Simulation summary

Crystal; Space group; System; Functional; Theoretical electronic band gap [eV]
NiLi7; Fm-3m; on the lattice of NiAg7; HISS; 0.00
In2AlN3; I-4m2; -; GW (G0W0 from r2SCAN); 1.42
WHfMo2S8; P-6m2; at the lattice parameters of WTiMo2S8; r²SCAN; 0.00
ordered Ge0.125Si0.875; Cm; (001) in-plane biaxial strain of -2.4%, no out-of-plane cell relaxation; LC-ωPBE; 5.04